Simulation summary

* HfZrTi2Ni4Si4 [Cm]: optPBE-vdW formation energy -0.3 eV/atom
* Sc3Ga, (10-10) surface slab, approximately 11 Å thick: DFT-PBEsol calculated band gap 0.0 eV
* YNi2Ge [#194], (10-10)-oriented surface, thickness t = 10.5 Å: HSEsol density of states within about 0.2 eV of the Fermi level 0.459 states/eV per atom
* WAlO4 [Cmmm], (100) surface, 15.9 Å film: DFT-PBEsol surface energy 2.3 J/m2
* BeZnTeS [#8]: BEEF-vdW energy of mixing from BeZnTe2 and BeZnS2 in the R3m structure 66.41 meV/atom
* CsTl2NbTe4 [#121], (001)-oriented surface, thickness t = 9.0 Å: DFT-PBEsol ionization energy 5.2 eV
* Y2Ir6B [#225]: optB88-vdW density of states within about 0.4 eV of the Fermi level 0.506 states/eV per atom
* HfPt4S2Se8 [#8], free-standing 2D crystal, 2 monolayers: r²SCAN+D3(BJ) calculated smallest direct gap 0.815 eV
* Fe2B2O5 [P-1], neutral O vacancy (site 2 of 5), 36-atom cell: DFT-r2SCAN density of states within about 0.4 eV of the Fermi level 0.125 states/eV per atom, spin polarisation near the Fermi level -99.39 %, net spin moment of the cell 32 μB, largest spin moment on one atom 3.745 μB
* AgCu2Al4 [#166]: EAM (force field) shear modulus (Hill average) 32.91 GPa, Young's modulus (Hill average) 88.40 GPa, elastic constant C11 153.0 GPa, elastic constant C12 78.16 GPa, elastic constant C13 65.78 GPa, elastic constant C33 126.8 GPa
* Mn3V3Si2 [#224]: DFT-PBEsol (remark: doubtful) net magnetic moment 0.2 μB/atom
* Sc2InN [#63], (001)-oriented surface, thickness t = 6.7 Å: DFT-HSE06 calculated band gap 0.0 eV